Calculated properties

EV93 predicts that hexagonal Nb2V3Al (P63/mmc) has a density of states within about 0.4 eV of the Fermi energy of 1.095 states/eV per atom.
r²SCAN gives Ir substituting for Y in YB6 (Pm-3m) (1 in 4) a density of states within about 0.4 eV of the Fermi energy of 0.131 states/eV per atom.
GGA-PBEsol predicts that monoclinic Ba3PdPt2Mn3Ga3 (Cm) has a density of states within about 0.4 eV of the Fermi energy of 0.684 states/eV per atom, a spin polarization around the Fermi energy of -28.82 %, a largest single-site spin moment (m_max) of 3.362 μ_B and a mixing enthalpy with respect to R3m BaPdMnGa and R3m BaPtMnGa of -0.549 meV atom⁻¹.
AM05 predicts that an In_Sn center in orthorhombic Ti5Ga2Sn (Fmmm) (site fraction 1/4) has a density of states within about 0.4 eV of the Fermi energy of 1.288 states/eV per atom.
r²SCAN predicts that a neutral Si vacancy (next to 2 Ge, 2 Mo and 2 V) in VMo3Ge5Si3 (Pm) (24-atom cell) has a density of states within about 0.4 eV of the Fermi energy of 0.460 states/eV per atom.
SOGGA predicts that a neutral V_Nb center (site 3 of 3) in rhombohedral TiNb5C3 (R3) (supercell of 36 atoms) has a density of states within about 0.4 eV of the Fermi energy of 0.655 states/eV per atom.
r²SCAN predicts that an Au_Ag center in cubic PtAg3 (Pm-3m) (site fraction 1/24) has a density of states within about 0.4 eV of the Fermi energy of 0.295 states/eV per atom.
HSE06+D3(BJ) gives 4Hb-TaSe2 (P63/mmc) a density of states within about 0.4 eV of the Fermi energy of 0.436 states/eV per atom.
MS-B86bl gives a neutral v_Mn center in cubic VCr2Mn (F-43m) (supercell of 32 atoms) (remark: doubtful) a density of states within about 0.4 eV of the Fermi energy of 0.488 states/eV per atom, a spin polarization around the Fermi energy of 20.14 %, a total magnetic moment per cell of 3.386 μ_B and a largest single-site spin moment (m_max) of 2.886 μ_B.
revTPSS predicts that Hf2Ta3Ge4 (P21/c) has a density of states within about 0.4 eV of the Fermi energy of 0.368 states/eV per atom.
HSE predicts that monoclinic MgY3Rh8 (Cm) has a density of states within about 0.4 eV of the Fermi energy of 0.546 states/eV per atom.
HSE predicts that hexagonal Hf2AuN (P63/mmc) has a density of states within about 0.4 eV of the Fermi energy of 0.337 states/eV per atom.
r²SCAN gives an Au_Pd center in tetragonal La2Pd2Pb (P4/mbm) (site fraction 1/12) a density of states within about 0.4 eV of the Fermi energy of 0.554 states/eV per atom.
SG4 predicts that monoclinic Hf2Ti6C5 (Cm) has a density of states within about 0.4 eV of the Fermi energy of 0.496 states/eV per atom.
GGA-PBEsol gives a neutral V_Cu center (next to 10 Cu and 2 Si) in cubic Cu7Si (Fm-3m) (supercell of 32 atoms) a density of states within about 0.4 eV of the Fermi energy of 0.290 states/eV per atom.
BEEF-vdW gives a Ti_Mn center in monoclinic MnFeCo2Ni4 (C2/m) (site fraction 1/4) a density of states within about 0.4 eV of the Fermi energy of 0.982 states/eV per atom, a spin polarization around the Fermi energy of -28.19 %, a total magnetic moment per cell of 39.15 μ_B and a largest single-site spin moment (m_max) of 3.039 μ_B.